{"compound": "Ti₅Sb", "space_group": "Cmmm", "system": "(1 0 0)-oriented surface, film thickness 12.0 Å", "method": "HSE06", "E_vac − E_F [eV]": 3.89}